First-principles data

formula; symmetry; method; result; experiment
Ba2AgO4; I4/mmm, No. 139; SevenNet-l3i5 (machine-learned potential); "G_VRH 35.79 GPa; Young's modulus (Voigt–Reuss–Hill average) 92.74 GPa; elastic constant C11 141.5 GPa; elastic constant C12 51.65 GPa; elastic constant C13 43.48 GPa; elastic constant C33 122.7 GPa"; -
K3Cu3P2; R-3m, No. 166; PET-OMAD-S (machine-learned potential); "G_VRH 12.22 GPa; Young's modulus (Voigt–Reuss–Hill average) 32.02 GPa; elastic constant C11 46.32 GPa; elastic constant C12 13.58 GPa; elastic constant C13 20.60 GPa; elastic constant C33 53.91 GPa"; -
ZnPbSn2P3Sb; P1, No. 1; PET-OMAD-S (machine-learned potential); "G_VRH 15.07 GPa; Young's modulus (Voigt–Reuss–Hill average) 40.41 GPa; Voigt-Reuss-Hill Poisson ratio ν_VRH 0.341; vL (polycrystal) 3.326 km/s; isotropic aggregate VS 1.635 km/s; elastic-constant Debye temperature TD 182.9 K"; -
SrCoO6I; P312, No. 149; GGA-PBEsol; "G_VRH 52.08 GPa; Young's modulus (Voigt–Reuss–Hill average) 134.7 GPa; elastic constant C11 230.9 GPa; elastic constant C12 101.1 GPa; elastic constant C13 59.42 GPa"; -
In3Te2S2; C2/m; PET-OMat-S (machine-learned potential); "G_VRH 17.83 GPa; Young's modulus (Voigt–Reuss–Hill average) 45.80 GPa; maximum phonon frequency at Γ (simulation cell) 206.2 cm-1; Voigt-Reuss-Hill Poisson ratio ν_VRH 0.284; vL (polycrystal) 3.218 km/s; isotropic aggregate VS 1.766 km/s"; -
NaCd2ScSe3S; Cm, No. 8; MACE-MPA-0+D3(BJ) (machine-learned potential); "G_VRH 8.56 GPa; Young's modulus (Voigt–Reuss–Hill average) 23.93 GPa; Voigt-Reuss-Hill Poisson ratio ν_VRH 0.397; vL (polycrystal) 3.483 km/s; isotropic aggregate VS 1.440 km/s; elastic-constant Debye temperature TD 159.3 K"; -
ScZn2SbS6; R3, No. 146; MACE-MPA-0 (machine-learned potential); "G_VRH 17.37 GPa; Young's modulus (Voigt–Reuss–Hill average) 48.33 GPa; elastic constant C11 105.8 GPa; elastic constant C12 67.52 GPa; elastic constant C13 53.31 GPa; elastic constant C33 108.0 GPa"; -
Ba2ScHfO6; Fm-3m, No. 225; PET-OMAD-S (machine-learned potential); "G_VRH 77.39 GPa; Young's modulus (Voigt–Reuss–Hill average) 195.6 GPa; elastic constant C11 273.3 GPa; elastic constant C12 70.50 GPa; elastic constant C44 64.51 GPa; Voigt-Reuss-Hill Poisson ratio ν_VRH 0.264"; -
Zr3Pd; Pm-3n, No. 223; PET-OMat-S (machine-learned potential); "G_VRH 15.28 GPa; Young's modulus (Voigt–Reuss–Hill average) 43.70 GPa; elastic constant C11 178.6 GPa; elastic constant C12 66.54 GPa; elastic constant C44 3.71 GPa; Voigt-Reuss-Hill Poisson ratio ν_VRH 0.430"; -
Ti4Mo; C2/m; PET-OMAD-S (machine-learned potential); "G_VRH 41.84 GPa; Young's modulus (Voigt–Reuss–Hill average) 112.3 GPa; Voigt-Reuss-Hill Poisson ratio ν_VRH 0.343; vL (polycrystal) 5.427 km/s; isotropic aggregate VS 2.655 km/s; elastic-constant Debye temperature TD 351.8 K"; Ti0.8Mo0.2 (alloy, bcc (β), Im-3m): Debye temperature = 305 K (calorimetric, low-temperature specific heat)
AgScGeO4; I-4, No. 82; MACE-MPA-0 (machine-learned potential); "G_VRH 16.65 GPa; Young's modulus (Voigt–Reuss–Hill average) 44.90 GPa; elastic constant C11 66.19 GPa; elastic constant C12 35.34 GPa; elastic constant C13 42.24 GPa; elastic constant C33 76.19 GPa"; -
Pb2MgSn2S5; R-3m, No. 166; PET-OMat-S (machine-learned potential); "G_VRH 26.27 GPa; Young's modulus (Voigt–Reuss–Hill average) 67.97 GPa; elastic constant C11 80.75 GPa; elastic constant C12 35.05 GPa; elastic constant C13 44.09 GPa; elastic constant C33 88.52 GPa"; -